Computed values

When the MgIn2 (001) surface (No. 15) (6.9 Å film) is calculated with r2SCAN (remark: doubtful), the density of states within about 0.2 eV of the Fermi energy is 0.625 states/eV per atom.

When C substituting for N (site 3 of 6) in YSc2In3N6 (Pmm2) (1 in 12) is calculated with HSE06 (remark: doubtful: the run may have ended in a false, metastable or unconverged electronic or spin state), the calculated widest DOS gap near the Fermi level E_F is 1.459 eV, the total magnetic moment per cell is 0.500 μB and the max. atomic spin moment m_s is 0.247 μB.

When Sn substituting for Si (5-fold site) in Ba2Al4Si3Ge (C222) (1 in 9) is calculated with r2SCAN, the density of states within about 0.4 eV of the Fermi energy is 0.305 states/eV per atom.

When a neutral Ti-on-Al antisite (site 2 of 3) in Ti6CuAl5 (Cmmm) (36-atom cell) is calculated with LDA, the density of states within about 0.4 eV of the Fermi energy is 0.990 states/eV per atom.

We ran optB86b-vdW on P substituting for S in MgAg2GeS4 (I-4) (1 in 16) and found that its total magnetic moment per cell is 0.998 μB and its max. atomic spin moment m_s is 0.216 μB.

When Pd2SnPbF12 (No. 166) is calculated with PBEsol, the formation energy per atom is -1.65 eV atom⁻¹.

We ran MACE-MPA-0 (machine-learned potential) on Ti3Nb3GeSi2 (No. 189) and found that its mean atomic volume is 15.8 Å^3/atom.

When a (010) slab of Sc6Au5Ag (about 7 Å thick ({110} on the underlying cubic axes), with Li for the outermost Au) is calculated with PBEsol, the average nearest-neighbor distance is 2.867 Å, the vertical distance between the top and bottom atoms is 6.768 Å and the first-neighbor distance from a substitutional site to the film's host atoms is 3.049 Å.